First-principles data

According to DFT (PBEsol), cubic Cd$_{3}$ZnTe$_{4}$ [P$\bar{4}$3m] has a highest zone-centre vibration of the computed cell of 172.2 cm⁻¹.
At the PBE0@PBE level, a (001)-oriented surface of β-TaNO [P2$_{1}$/c] (slab thickness = 5.2 Å) shows an ionization energy of 7.49 eV.
At the PET-MAD-S 1.6 (machine-learned potential) level, monoclinic Ga$_{5}$PN$_{3}$As [Cm] shows a bulk modulus of 122 GPa.
At the r2SCAN meta-GGA level, pyrite-type PdS2 [Pa-3] shows a density of states within about 0.4 eV of the Fermi level of 0.555 states/eV per atom.
At the DFT (PBE) level, a (111) film of NiSi2 (about 12 Å thick, with Ti for the outermost Si) shows a magnetic moment of 0.03 μB per atom.
According to LAK, Nb$_{4}$AlC$_{3}$ MAX phase has a density of states within about 0.4 eV of the Fermi level of 0.310 states/eV per atom.
According to DFT (PBE), a (11$\bar{2}$0)-oriented surface of trigonal TiMoC [P3m1] (slab thickness = 6.0 Å) has a density of states within about 0.2 eV of the Fermi level of 0.861 states/eV per atom.
According to optB88-vdW, a two-dimensional (2D) nanosheet of FeOCl-type hafnium nitride chloride (1-layer-thick film) has an electron affinity of 4.15 eV.
According to r²SCAN+D3(BJ), a (111)-oriented surface of antifluorite diberyllium boride (slab thickness = 13.2 Å) has a work function of 4.40 eV.
At the RPBE level, Ba4AlFeNb2O12 [Amm2] (remark: doubtful: it includes the strain energy of another functional's geometry) shows a formation energy of -2.48 eV per atom.
At the DFT (PBE) level, neutral Cd on the Te site (Cd$_{Te}$) (next to 3 Cd and 3 Sn) in rhombohedral CdSnTe$_{3}$ [R3m] (35-atom host supercell, chemical potentials taken from the elemental phases) (remark: doubtful) shows a formation energy of 0.35 eV.
According to DFT (PBE), neutral interstitial O (O$_{i}$) in vacancy-ordered double perovskite rubidium hexaiodoplatinate (36-atom supercell) has a largest shift of a host atom of 0.096 Å.
At the DFT (PBE) level, a (11$\bar{2}$0)-oriented surface of hexagonal TiSiC$_{2}$ [P6$_{3}$mc] (slab thickness = 6.4 Å) shows an ionization energy of 4.16 eV.
At the DFT (PBE) level, chalcopyrite ZnGeP2 [I-42d] shows a lattice constant a of 5.504 Å and a lattice constant c of 10.86 Å. Experiment gives it a = 5.465, c = 10.771 Å (chalcopyrite, 298 K).
At the DFT-LDA level, a (11$\bar{2}$0)-oriented surface of β-diniobium nitride (slab thickness = 5.2 Å) shows a density of states within about 0.2 eV of the Fermi level of 0.860 states/eV per atom.
At the HSE06@PBE level, a (100)-oriented surface of orthorhombic SnGeO$_{4}$ [Cmmm] (slab thickness = 6.5 Å) shows an ionization energy of 9.54 eV.
According to DFT (PBEsol), monoclinic PdNiSi$_{2}$ [P2$_{1}$] has a shortest distance between two atoms of 2.396 Å.
According to PET-OMat-S+D3(BJ) (machine-learned potential), monoclinic InGa$_{3}$Se$_{4}$ [Cm] has a formation energy of -0.53 eV per atom.
According to r2SCAN meta-GGA, Hf-site In (In$_{Hf}$) in a sheet of HfTiS$_{2}$Se$_{2}$ (25% In doping) has a work function of 6.08 eV.
At the DFT (PBE) level, a (110) thin film of CoNiAl$_{2}$ (thickness: approx. 10 Å) shows a density of states within about 0.2 eV of the Fermi level of 0.538 states/eV per atom, a spin polarisation near the Fermi level of 13.96 % and a largest spin moment on one atom of 0.398 μB.
According to DFT-LDA, a (001)-oriented surface of monoclinic Co$_{2}$Al$_{5}$ [C2/m] (slab thickness = 5.9 Å) has a work function of 4.44 eV.
According to DFT (PBE), a two-dimensional (2D) nanosheet of GeS (germanium monosulfide) has an electron affinity of 3.31 eV.
According to DFT (PBEsol), orthorhombic CsRbAs$_{2}$O$_{4}$ [Pmc2$_{1}$] has a formation energy of -1.51 eV per atom.
At the DFT (PBE) level, a (11$\bar{2}$0)-oriented surface of WC-type tantalum mononitride (slab thickness = 10.2 Å) shows a work function of 4.08 eV. When TaN (phase not stated) is measured, the work function is 4.3 eV (film, approximate, gate metal).